| Formula | Case | Functional | Remark | Result |
|---|---|---|---|---|
| an O vacancy near the interface of Al2O3 on GaN(0001) | 0.8 Å into the amorphous Al2O3 from interface 1, the Ga face, (0001), of GaN against Al2O3, at a site bonded to 2 Al + 1 Ga | HSE06 hybrid DFT | one site in one model; a metastable level; a lower structure may be missing; this method missed its lab check; includes rebonding | vertical CTL from q = +1 to q = +2 with respect to the GaN VBM 0.67 eV; ionic relaxation energy in charge state +2 after a vertical transition from charge state +1 1.60 eV; 1D configuration coordinate offset ΔQ, charge states +2/+1 13.3 amu^½ Å |
| interstitial H atom near the interface of Al0.25Ga0.75N strained in-plane to GaN(0001) | 2.5 Å into the Al0.25Ga0.75N from interface 1, the Ga face, (0001), of GaN against Al0.25Ga0.75N, bonded to 1 Ga + 1 N at charge +1, bonded to 1 Al + 2 Ga at charge -1 | HSE06 hybrid DFT | one site in one model; one charge is only metastable; its depth differs with its charge; this method missed its lab check; includes rebonding | vertical CTL from q = 0 to q = +1 with respect to the GaN VBM 0.07 eV; ionic relaxation energy in charge state +1 after a vertical transition from charge state 0 3.55 eV; 1D configuration coordinate offset ΔQ, charge states +1/0 7.3 amu^½ Å |
| N vacancy near the Si3N4/GaN interface, polar faces of GaN | depth 6.0 Å in GaN, interface 2 = N-polar (000-1) GaN meeting Si3N4, 4 Ga nearest neighbours | HSE06 hybrid DFT | one site in one model; a metastable level; this method missed its lab check | vertical CTL from q = +3 to q = +2 with respect to the GaN VBM 1.27 eV; ionic relaxation energy in charge state +2 after a vertical transition from charge state +3 0.92 eV; 1D configuration coordinate offset ΔQ, charge states +3/+2 3.9 amu^½ Å |
| N DB with three Ga back bonds near the Al2SiO5/(0001) GaN interface | 1.2 Å inside GaN from interface 2, Al2SiO5/GaN on the (000-1) N face | HSE06 hybrid DFT | one site in one model; this method failed its lab check on Si and SiC | vertical CTL from q = 0 to q = -1 with respect to the GaN VBM 2.21 eV; ionic relaxation energy in charge state -1 after a vertical transition from charge state 0 0.83 eV; vertical CTL from q = -1 to q = 0 with respect to the GaN VBM 0.58 eV; ionic relaxation energy in charge state 0 after a vertical transition from charge state -1 0.79 eV; 1D configuration coordinate offset ΔQ, charge states 0/-1 2.5 amu^½ Å |
| O vacancy near the SiO2/GaN interface, polar faces of GaN | 3.6 Å into amorphous SiO2 from interface 1 (Ga face, (0001), of GaN), site bonded to 2 Si | HSE06 hybrid DFT | one site in one model; a metastable level; a nearby site is lower; a lower state of another sort isn't counted; not converged with the cell's size; this method missed its lab check; includes rebonding | vertical CTL from q = +1 to q = +2 with respect to the GaN VBM 0.25 eV; ionic relaxation energy in charge state +2 after a vertical transition from charge state +1 2.35 eV; 1D configuration coordinate offset ΔQ, charge states +2/+1 12.7 amu^½ Å |